Computed values

PBEsol predicts that AlSnS2 (space group I4/mcm) has a DOS within ~0.4 eV of E_F of 0.304 states/eV per atom. optPBE-vdW gives Ta2Nb3VN6 (space group P-6m2) a DOS within ~0.4 eV of E_F of 0.288 states/eV per atom. r2SCAN predicts that Zn₃HgSn₈ (space group Pm-3m, no. 221) (remark: doubtful) has a DOS within ~0.4 eV of E_F of 0.303 states/eV per atom. HSE06 predicts that Ta₃W₂Rh (space group P4/mmm, no. 123) has a DOS within ~0.4 eV of E_F of 0.486 states/eV per atom.